Computed values

Al7N2P3As2 (Imm2, No. 44)
functional: PET-OMat-S (machine-learned potential)
remark: without LO-TO splitting
highest Γ-point phonon frequency: 530 cm^-1

MoLiCsS4 (F-43m, No. 216)
functional: GGA-PBEsol
remark: without LO-TO splitting
highest Γ-point phonon frequency: 498 cm^-1

SrCaTi2O6 (I-42m)
functional: r2SCAN+D3(BJ)-ATM
remark: without LO-TO splitting
highest Γ-point phonon frequency: 838 cm^-1

MgZnSc4O8 (F-43m)
functional: rigid-ion Morse (force field)
remark: without LO-TO splitting
highest Γ-point phonon frequency: 740 cm^-1

NbYO4 (P-4m2, No. 115)
functional: GGA-PBEsol
remark: without LO-TO splitting
highest Γ-point phonon frequency: 648 cm^-1
lab value: NbYO4 (M fergusonite (monoclinic), C2/c): highest zone-centre phonon 832 cm⁻¹ (Raman-active modes only, Raman spectroscopy)

zinc-blende FeN (F-43m), +1.5% biaxial strain in the (001) plane
functional: GGA-PBE
remark: without LO-TO splitting
highest Γ-point phonon frequency: 625 cm^-1

HgAg2Ge (F-43m, No. 216)
functional: PET-MAD-S 1.6 (machine-learned potential)
remark: without LO-TO splitting
highest Γ-point phonon frequency: 98 cm^-1

ordered AlP0.2As0.8 (R3m, No. 160)
functional: GGA-PBEsol
remark: without LO-TO splitting
highest Γ-point phonon frequency: 434 cm^-1